Calculated properties

Calculations on the gas-phase protolysis CrO2Cl2 + H2O2 → CrO2(OOH)Cl + HCl with r²SCAN-D4//ωB97X-D3(BJ) (remark: the same calculation in ωB97M-V missed its lab check on transition metals' reaction enthalpies) yield an enthalpy change from reactants to products at 298 K of -9.3 kJ/mol.

With DD-PBE0 on HSE06 geometries, we obtain for zirconium-site tantalum complexed with zirconium-site yttrium in monoclinic zirconia (No. 14) (charge -1, spin 1/2, about C1 symmetry, nucleus: Zr with 7 O at 2.07 to 2.26 Å, 3.46 Å from the atom with the most spin) (remark: not checked against measurements) a quadrupole interaction constant eQV_zz/h for zirconium-91 of -20.5 MHz.

With HISS + transition-state theory with r²SCAN prefactors, we obtain for interstitial H in amorphous Ga-Zn oxide (Ga:Zn = 2:1) (168-atom sample no. 1) (remark: a learned potential made the glass; the activation energy is too high, to judge by measurements) a log10 D (cm²/s) at 100 °C, q = +1 of -20.2, a log10 D (cm²/s) at 200 °C, q = +1 of -16.0, a log10 D (cm²/s) at 300 °C, q = +1 of -13.2 and a log10 D (cm²/s) at 400 °C, q = +1 of -11.2.

Calculations on an ordered monolayer of the aminosilane C11H19NSi (O-H* + R-SiMe2(NMe2) → O-SiMe2R* + HNMe2, R = benzyl) on OH-terminated 4H-SiC(0001), one OH per outermost Si atom (2.44 molecules/nm², 1 per cell) with optB88-vdW on rev-vdW-DF2 geometries (remark: not checked against measurements; on the hexagonally stacked one of this polytype's two terraces) yield a grafting energy per molecule from the vapour onto the ungrafted surface (favourable when negative) of -0.60 eV.

With HSE06 hybrid DFT, we obtain for hydrogen interstitial defect in a-Sn-Zn-O, Sn/Zn = 1/1 (sample #4, 155 atoms) (remark: a learned potential made the glass; the activation energy is too high, to judge by measurements on In-Ga-Zn oxides) a percolation barrier for migration, referenced to the deepest site, charge +1 of 1.31 eV.

Calculations on Y on Al's site next to Y on Al's site in α-Al2O3 (R-3c) (charge 0, atom: Y with 9 O at 2.05 to 3.06 Å, part of the defect) with r²SCAN ΔSCF (remark: such values missed their lab check, which had only other elements) yield an Y 3d binding energy minus that of yttrium substituting for aluminum in charge state 0 of 0.04 eV, an initial-state term of ΔE_B(Y 3d) (reference: Y on the Al site, defect charge 0) of 0.08 eV and a final-state contribution to the Y 3d core-level shift relative to Y on the Al site in charge state 0 of -0.04 eV.

With optB88-vdW//rev-vdW-DF2, we obtain for the reaction SiH4* + Cl* → SiH3* + HCl* on Ir(111) precovered with 7.8 Cl per nm² (1.03 nm² cell) (remark: not checked against measurements; a pose with a barely broken bond is lower; an adsorbed state may be short-lived; only a state on top of the layer, and a chemisorbed one may have been missed; it may split as it lands; a bond is so stretched that an adsorbate may be little more than its pieces; the layer rearranges into a higher form than its reference, and a lower one may exist; the search may have missed a lower arrangement of the layer) a ΔE of reaction with adsorbates at infinite separation of -1.11 eV.

Calculations on the reaction SiH2I2* → SiH2I* + I* on Si-terminated tetragonal MoSi2(112) precovered with 5.6 I per nm² (1.24 nm² cell) with optB88-vdW//rev-vdW-DF2 (remark: the same calculation in rev-vdW-DF2 missed its lab check on clean surfaces' barriers; the surface itself rearranges; the layer rearranges into a higher form than its reference, and a lower one may exist; an adsorbed state may be short-lived; the barrier may be far too high, as the path may not begin at the reactant's lowest pose; the search may have missed a lower arrangement of the layer) yield an E_a of the reverse step, with the products adsorbed apart as the reference of 0.88 eV.

With optB88-vdW//rev-vdW-DF2, we obtain for elimination of one CH3CH(CH2)CH3 ligand from surface-bound Al(CH3CH(CH2)CH3)2(ethylcyclopentadienyl), leaving Al(CH3CH(CH2)CH3)(ethylcyclopentadienyl)* and CH3CH(CH2)CH3* on the Al/Ir-terminated (110) face of IrAl (remark: the same calculation in rev-vdW-DF2 missed its lab check; an adsorbate's ring lies on the surface, and has nearly left its metal; only an estimate, as no saddle converged) a transition-state energy relative to the adsorbed reactant of 0.56 eV.

Calculations on an adsorbed K adatom on a free-standing pentagonal PdSe2 sheet one layer thick with rev-vdW-DF2 (remark: such values missed their lab check) yield a (+/0) CTL above the VBM of 0.86 eV, a (+/0) CTL below the CBM of 0.53 eV, a (+1/0) charge transition level relative to the vacuum level of -4.73 eV, a (0/−) CTL above the VBM of 1.56 eV, a (0/−) CTL below the CBM of -0.17 eV and a (0/-1) charge transition level relative to the vacuum level of -4.04 eV.

With HSE06 hybrid DFT, we obtain for the oxygen vacancy with an added fluorine atom near the interface of Al2O3 deposited on In0.5Ga0.5As(110) (distance to interface 1: 0.3 Å, in the a-Al2O3 that adjoins the (110)-oriented top surface of In0.5Ga0.5As there) (remark: one site in one model; one charge is only metastable; the glass itself may hold the carrier; this method missed its lab check) an E_t − E_v (+1/0), In0.5Ga0.5As of 1.02 eV, an E_t − E_v (+1/-1), In0.5Ga0.5As of 1.00 eV and an E_t − E_v (0/-1), In0.5Ga0.5As of 0.98 eV.

With r2SCAN meta-GGA, we obtain for polar orthorhombic (Pca21) Hf0.5Zr0.5O2 with Al on 3.12% of the cation sites and P on 3.12% of the cation sites (stress-free, one quasi-random Hf15Zr15AlPO64 cell, single domain, axis 1 the long one and 3 along the polarization as counted from fluorite) (remark: not checked against measurements) an elastic tensor component C44 of 74 GPa, an elastic tensor component C55 of 53 GPa and an elastic tensor component C66 of 92 GPa.

Calculations on the reaction MoO2Cl2 → MoO2Cl* + Cl* (dissociative adsorption) on (101)-oriented anatase TiO2 with a clean surface (1.16 nm² surface cell) with transition-state theory on HSE06-D3(BJ)//r²SCAN+rVV10 (remark: r2SCAN+rVV10 missed its lab check on barriers; a lower path may exist) yield a log10(k/s⁻¹) from the adsorbed state at 100 °C of 9.4, a log10(k/s⁻¹) from the adsorbed state at 200 °C of 10.1, a log10(k/s⁻¹) from the adsorbed state at 300 °C of 10.5 and a log10(k/s⁻¹) from the adsorbed state at 400 °C of 10.8.

With r²SCAN on HSE06 geometries, we obtain for Sc on Mg's site next to a vacancy of Mg in MgO (Fm-3m) (charge +2, spin 3/2, about C2v symmetry, nucleus: O with 6 Mg at 2.09 to 2.13 Å, 5.12 Å from the atom with the most spin, mean of 2 alike) (remark: in a test radical the isotropic part was over 25% off the all-electron value) a ¹⁷O isotropic hyperfine coupling constant of -1.59 MHz and an A_dip(¹⁷O) (A∥ = A_iso + 2A_dip) of -2.30 MHz.

With HSE06 hybrid DFT, we obtain for aluminum-site zinc complexed with aluminum-site zinc in aluminum nitride (most favourable atomic arrangement for each defect charge) (remark: not checked against measurements) a (0/-1) charge transition level above the VBM at -1.5% hydrostatic volume change of 0.701 eV, a (0/-1) charge transition level above the VBM at +1.5% hydrostatic volume change of 0.723 eV, a defect level E(0/-1) − E_v, (001) biaxial strain of -2% of 0.755 eV, a defect level E(0/-1) − E_v, (001) biaxial strain of +2% of 0.658 eV, a Fermi level above E_V at which the stable charge state changes between 0 and -1, for the lowest-energy defect orientation at -1% strain under uniaxial stress along [100] of 0.719 eV and a Fermi level above E_V at which the stable charge state changes between 0 and -1, for the lowest-energy defect orientation at +1% strain under uniaxial stress along [100] of 0.703 eV.

With HSE06 hybrid DFT, we obtain for an interface-adjacent O vacancy for o-Hf0.5Zr0.5O2(100) on a-Al2O3 (5.1 Å into the amorphous Al2O3 from interface 1, at a site bonded to 3 Al, Fermi level at the VBM of orthorhombic Hf0.5Zr0.5O2, against O2 molecules) (remark: one site in one model; not checked against measurements) a formation energy for a defect charge of +1 of 2.33 eV and a formation energy for a defect charge of 0 of 6.63 eV.